crystal  symmetry  case  method  variation of the optical absorption onset with polarisation [eV]  abs. coeff. (589 nm) [per μm]  photovoltaic efficiency limit for an absorber thickness of 500 nm [%]  electronic contribution to the relative permittivity at the independent-particle level
Ba2FeMnO6  Amm2, #38  gap: HSE06, wavelength: 589, thickness: 500  r2SCAN+U with independent particles and HSE06's gap  0.11  5.09  27.9  6.41